{"compound": "a-InGaZnO4 obtained at a quenching rate of 270 K ps⁻¹", "system": "O atom (neighbours Ga at 1.80 Å (which has 4 O), Ga at 1.85 Å (4 O), In at 2.24 Å (6 O)), non-defective cell, melt-quench realization 2, spectrum broadened by 1 eV, photon energies calibrated using the experimental ZnO peak", "method": "r2SCAN with half a core hole", "remark": "not checked against measurements; a learned potential made the glass", "peak cross-section of the O K-edge absorption (1st of 2 peaks) [Mb]": 1.22, "peak cross-section of the O K-edge absorption (2nd of 2 peaks) [Mb]": 0.84}